Simulation summary

Q: What does DD-PBE0 on HSE06 geometries give for a beryllium-for-boron substitution neighboring a vacancy on the nitrogen sublattice (Be_B–V_N) in cubic boron nitride (BN) (space group F-43m) (charge -1, spin 1/2, about Cs symmetry, nucleus: B with 4 N at 1.54 to 1.57 Å, 2.48 Å from the atom with the most spin, mean of 2 alike)?
A: The isotropic ¹¹B hyperfine coupling a is 18.2 MHz, the axial ¹¹B hyperfine coupling b (A∥ = a + 2b) is 1.80 MHz, the quadrupole coupling eQVzz/h of ¹¹B is -0.26 MHz and the net spin on the atom (in its Voronoi cell) is 0.018 electrons.